Within DFT (PBEsol), K2S in Fm-3m (at 4 GPa) is found to have a Hill shear modulus of 9.46 GPa, an isotropic Young's modulus in the Voigt–Reuss–Hill (VRH) scheme of 26.15 GPa, an elastic stiffness c11 of 51.39 GPa, an elastic stiffness c12 of 29.94 GPa and an elastic stiffness c44 of 8.70 GPa. L12 LaPd3 in Pm-3m was studied in DFT (PBEsol), where its mean Fermi velocity ⟨v_F⟩ equals 7.282 10⁵ m/s, its intraband plasma frequency ω_p (isotropic average) equals 4.569 eV and its bulk resistivity × MFP, directional mean equals 18.71 10⁻¹⁶ Ω m².